Relaxed structures from a DFT study of a vacancy of W in free-standing monolayer 2H-WTe2

They can include metastable forms and reference structures, such as a clean host or a free molecule. Learned potentials proposed many of the starting structures, and made any amorphous part.

A slab (Te72W35, charge +2), relaxed in rev-vdW-DF2:
107
Lattice="21.2486 0 0 -10.6243 18.4018 0 0 0 20" pbc="T T F"
Te -1.756 5.155 8.093
Te 1.754 5.153 8.098
Te -7.038 14.304 8.093
Te 7.034 14.304 8.092
Te -5.284 17.345 8.098
Te 5.28 17.341 8.092
Te 7.086 2.032 8.205
Te 10.623 2.046 8.159
Te 14.161 2.031 8.202
Te 17.699 2.048 8.158
Te 3.551 2.051 8.151
Te 5.303 5.121 8.205
Te 8.852 5.111 8.183
Te 12.395 5.111 8.185
Te 15.945 5.12 8.205
Te -3.547 8.181 8.188
Te 0 8.178 8.226
Te 3.546 8.181 8.185
Te 7.084 8.177 8.159
Te 10.623 8.179 8.186
Te 14.164 8.178 8.157
Te -5.313 11.24 8.188
Te 5.313 11.239 8.191
Te 8.84 11.248 8.202
Te 12.406 11.249 8.205
Te -1.762 11.251 8.159
Te 1.761 11.251 8.161
Te -3.542 14.313 8.226
Te -0.001 14.301 8.16
Te 3.54 14.312 8.225
Te 10.623 14.304 8.158
Te -1.767 17.382 8.185
Te 1.765 17.383 8.19
Te -0.002 1.99 8.477
Te -8.902 17.407 8.476
Te 8.894 17.402 8.477
W 3.776 0.04 9.999
W 10.62 0.029 10
W 17.461 0.029 10
W 5.286 3.052 10
W 8.877 3.06 10
W 12.373 3.057 10
W 15.957 3.05 10
W 1.922 3.25 10
W 19.33 3.26 10
W -3.475 6.118 10
W -0.004 6.05 10
W 3.476 6.123 10
W 10.622 6.132 9.999
W 7.089 6.158 10
W 14.16 6.16 9.999
W -1.798 9.235 10
W 1.799 9.234 10
W 5.335 9.182 10
W 8.833 9.187 10
W 12.415 9.184 9.999
W 15.909 9.185 9.999
W -3.525 12.227 9.999
W 3.524 12.229 10
W -7.063 12.333 9.999
W -0.002 12.267 10
W 7.066 12.333 10
W 10.621 12.294 10
W 8.755 15.107 10
W 12.487 15.112 9.999
W -1.728 15.343 10
W 1.728 15.34 10
W -5.386 15.374 9.999
W 5.383 15.375 10
W -3.584 18.351 10
W 3.589 18.354 10
Te -0.002 1.991 11.525
Te -8.901 17.406 11.524
Te 8.892 17.401 11.525
Te 7.086 2.032 11.794
Te 10.623 2.046 11.841
Te 14.161 2.032 11.798
Te 17.699 2.048 11.842
Te 3.551 2.05 11.848
Te 5.303 5.121 11.794
Te 8.852 5.111 11.817
Te 12.395 5.111 11.814
Te 15.944 5.12 11.794
Te -3.547 8.181 11.811
Te 0 8.178 11.773
Te 3.546 8.181 11.814
Te 7.084 8.177 11.841
Te 10.624 8.179 11.813
Te 14.164 8.178 11.842
Te -5.313 11.24 11.811
Te 5.312 11.239 11.809
Te 8.84 11.248 11.798
Te 12.407 11.248 11.794
Te -1.762 11.251 11.84
Te 1.76 11.251 11.839
Te -3.542 14.313 11.773
Te -0.001 14.301 11.839
Te 3.54 14.312 11.775
Te 10.623 14.304 11.842
Te -1.767 17.382 11.814
Te 1.765 17.383 11.809
Te -1.756 5.156 11.907
Te 1.754 5.153 11.901
Te -7.038 14.304 11.906
Te 7.034 14.303 11.908
Te -5.284 17.345 11.901
Te 5.28 17.341 11.908
